Simulation summary

* SnAgCsF6 in P312, trigonal: HSE calculated band gap 4.64 eV
* C8H12N2O3 in P-1, triclinic: r2SCAN+rVV10 electrons per atom (filled shells, N 2p) 3.1, band centre from the valence band top (filled shells, N 2p) -6.51 eV
* Sn3Au6Ca2 in P-62m, hexagonal: r²SCAN energy of formation -0.42 eV per atom
* C16H13FO2S in P-1, triclinic: r2SCAN+rVV10 shifted to the HSE06 gap refractive index at long wavelengths 1.87, electronic permittivity 3.48, refractive index at 589 nm 1.95, birefringence at long wavelengths 0.524, birefringence at 589 nm 0.663, Abbe number 12
* Fe11MoY in Imm2, orthorhombic: r²SCAN site moments (Y) -0.34 μB, site moments (Mo) -0.88 μB
* FeLaC2 in Cc, monoclinic: r²SCAN plasma frequency 0.47 eV, rms Fermi velocity 1.75 ×10⁵ m/s, resistivity times mean free path 419 ×10⁻¹⁶ Ω m², lowest plasma frequency 0.41 eV, highest plasma frequency 0.50 eV, resistivity times mean free path along best axis 367 ×10⁻¹⁶ Ω m²
* Al3CuSc2 in R-3m, rhombohedral: r²SCAN nearest neighbours (Cu–Al) 2.59 Å, nearest neighbours (Sc–Al) 3.02 Å
* MnLiNaO3 in C2/m, monoclinic: r2SCAN+U shifted to the HSE06 gap refractive index at long wavelengths 2.15, electronic permittivity 4.63, refractive index at 589 nm 2.26, birefringence at long wavelengths 0.185, birefringence at 589 nm 0.228, Abbe number 14